tetragonal MgPt5Si (P4/mmm, No. 123)
functional: r²SCAN
ρλ along the worst axis: 10.5 ×10⁻¹⁶ Ω m²

tetragonal La2Ce2H9 (I4/mmm, No. 139)
functional: r²SCAN
ρλ along the worst axis: 59.8 ×10⁻¹⁶ Ω m²
transport spin polarization P_t: -21 %

Th2Zn17-type Sm2Fe17N3
functional: r²SCAN
ρλ along the worst axis: 35.1 ×10⁻¹⁶ Ω m²
transport spin polarization P_t: 33 %

orthorhombic NbFeCoIr (Pmmm, No. 47)
functional: r²SCAN
ρλ along the worst axis: 12.8 ×10⁻¹⁶ Ω m²
transport spin polarization P_t: -45 %

tetragonal Ta4SeS (P4mm, No. 99)
functional: r²SCAN+rVV10
ρλ along the worst axis: 38.0 ×10⁻¹⁶ Ω m²

tetragonal Ni2CoSi (P4/mmm, No. 123)
functional: r²SCAN
ρλ along the worst axis: 221 ×10⁻¹⁶ Ω m²

Y3Ni7B2 (R-3m)
functional: r²SCAN
ρλ along the worst axis: 18.4 ×10⁻¹⁶ Ω m²

monoclinic Pa6C5H (C2/m, No. 12)
functional: r²SCAN
ρλ along the worst axis: 12.7 ×10⁻¹⁶ Ω m²